Simulation summary

At the SevenNet-l3i5 (machine-learned potential) level, ZrSSe (space group Pnma) shows a ΔHf of -1.37 eV atom⁻¹. According to DFT (PBEsol), hcp elemental iron (space group P6_3/mmc) (+1.5% equibiaxial strain in (11-20), other strain components zero) has a softest optical mode frequency at q = 0 (negative if unstable) of 232.8 1/cm. At the r2SCAN meta-GGA level, ordered BeS0.5Se0.5 (space group I-42d) (uniaxially strained by -0.8% along [100]) shows a cell volume per atom of 15.7 A^3/atom. At the DFT (PBEsol) level, PrFe2SiGe (space group Cmcm) shows a density of states within about 0.2 eV of the Fermi energy of 1.348 states/eV per atom, a spin polarization near the Fermi level of 56.06 % and a largest local spin magnetic moment μ_spin of 1.903 μ_B. According to mBEEF, Li2SrS2 (space group P-3m1) has a ΔHf of -1.87 eV atom⁻¹. At the HSE06 hybrid DFT level, Nb5Ru (space group P4/mmm) (-0.8% uniaxial strain along [100]) shows a calculated Eg of 0.00 eV. At the PET-OMat-S (machine-learned potential) level, NaGaS2 (space group P-3m1) shows a cell volume per atom of 19.1 A^3/atom. According to DFT (PBEsol), Al2SiO5 (space group Pnnm) has a ΔHf of -3.01 eV atom⁻¹. Measurements on it find a formation enthalpy of -2590.3 kJ/mol (andalusite, 298 K). According to DFT (PBEsol), Zr3AlC2N2 (space group P3m1) (constrained to the Nb3AlC2N2 lattice) has a density of states within about 0.2 eV of the Fermi energy of 0.455 states/eV per atom. At the SevenNet-l3i5 (machine-learned potential) level, NbRh (space group P4/mmm) (ε_biax = +0.8% in the (100) plane) shows an elastic strain energy of 1.349 meV per atom and an avg. in-plane stress (+ = tension) of 1.699 GPa. According to PET-OMAD-S+D3(BJ) (machine-learned potential), strontium orthogermanate (space group P2_1/m) has a cell volume per atom of 15.0 A^3/atom. According to SevenNet-l3i5 (machine-learned potential), Ca2NiAuN (space group P4/mmm) has a ΔHf of -0.66 eV atom⁻¹. At the DFT (PBEsol) level, MgMn2Hg2Te5 (space group Imm2) (on the lattice of MgCd2Hg2Te5) (remark: without LO-TO splitting) shows a highest-frequency Γ mode without LO–TO splitting of 250 1/cm. At the HSE12s+SOC level, Nb6TeSe (space group Pm-3) shows a speed of sound (longitudinal, polycrystalline) of 5.767 km s⁻¹, a speed of sound (shear waves, polycrystal) of 3.240 km s⁻¹ and a Debye temperature from elastic constants of 415.1 K. At the r2SCAN meta-GGA level, NaRuF6 (space group R-3) (ε_biax = +0.5% in the (0001) plane) shows a net magnetic moment μ of 0.38 μB per atom. According to HSE06 hybrid DFT, CaMg2CdO4 (space group Cmmm) has a calculated Eg^dir of 4.475 eV.